PBEsol predicts that Hf3Zr2V3N8 in R3m has a lattice constant a of 3.120 Å and a lattice constant c of 59.42 Å.
HSE06 gives Ir2 Sn1 Sr2(100) surface in C2/c (9.9 Å thick layer) a density of states within about 0.2 eV of the Fermi level of 0.532 states/eV per atom.